DFT results

According to HSE06 hybrid DFT, a La-on-As substitution (LaAs) in As2Se3 (C2/m, No. 12) (4i lattice site, nearest-neighbour shell of 3 Se atoms, mean separation 2.47 Å) has a minimum La–Se interatomic distance in charge state 0 of 3.01 Å and a lanthanum displacement from the lattice site in the 0 charge state of 1.00 Å.